Simulation summary

| formula | system | theory | remark | infrared intensity per cell of a single line as high as the gain peak [km/mol] |
|---|---|---|---|---|
| (101) surface of α-cristobalite SiO2 with 4.9 Q³ silanols/nm² | gain peak (mostly the O-H stretch of hydrogen-bonded OH bonded to Si) in the infrared difference spectrum (after less before, reacting groups only, field normal to the surface, 20 cm-1 line width) of the step Zr-O-H* + HfCl4 → Zr-O-HfCl3* + HCl (earlier: ZrCl4 binds at O-H and loses Cl as HCl, then H2O replaces the grafted group's Cl with OH, releasing HCl (three times)), cell area 1.6 nm² | r2SCAN+rVV10 | not checked against measurements; the product may have lower forms | 130 |